- HgCdSeTe (space group P-4m2): r2SCAN meta-GGA (remark: doubtful: the gap is so narrow that the bands may be crossed or inverted) calculated Eg^dir 0.111 eV
- WMoS3Se, sheet, -2% uniaxial strain in its plane, at right angles to a shortest lattice vector: HSE06 hybrid DFT (remark: without LO-TO splitting) highest phonon wavenumber at q = 0 (without LO–TO splitting) 465 cm⁻¹
- Sc₄PAsBi₂ (space group P2/m, No. 10), P2/m order with 46% unlike pairs: DFT-LDA D(E) averaged from about 0.4 eV below to about 0.4 eV above EF 0.340 states/eV per atom
- NiCu10Al3 (space group P3m1): DFT (PBEsol) volume 12.0 Å3/atom
- C₄Cl₃CoO₄Sn (space group R3, No. 146): HSE06+D3 CBM effective mass 3.00 m₀
- Ta3W3Ti2 (space group Immm): r2SCAN meta-GGA volume 16.8 Å3/atom
- ZnTlN₃O₆ (space group R3, No. 146): HSE06 hybrid DFT calculated electronic band gap 3.93 eV
- InGa₃N₃Sb (space group P3m1, No. 156): PET-OMAD-S (machine-learned potential) lowest zone-centre optic mode frequency (negative when imaginary) 30.25 cm⁻¹
- K2Ti4O9 (space group C2/m): DFT (PBEsol) volume 13.2 Å3/atom
- CrMoF6 (space group R-3): HSE06 hybrid DFT calculated electronic band gap 2.76 eV
- TaNbB₄ (space group Pmmm, No. 47): N12 (remark: doubtful) D(E) averaged from about 0.4 eV below to about 0.4 eV above EF 0.328 states/eV per atom
- WSi (space group P4/nmm, No. 129): r²SCAN-L volume 14.1 Å3/atom
- Pb₂Mg₅S₄Se₃ (space group R3m, No. 160): r2SCAN meta-GGA volume 27.1 Å3/atom
- Rb2LiAuH6 (space group I4/mmm), -1% uniaxial strain along [100]: DFT (PBEsol) (remark: doubtful) directional harmonic mean hole mass ⟨1/mh*⟩⁻¹ 0.761 m₀
- Ge₄Sn₂Te₃Se₃ (space group C2/m, No. 12): DFT (PBEsol) volume 25.3 Å3/atom
- tetragonal LaVO₄ (space group I4₁/amd, No. 141), -1% uniaxial strain along [100]: TPSS (remark: doubtful) directional harmonic mean hole mass ⟨1/mh*⟩⁻¹ 1.515 m₀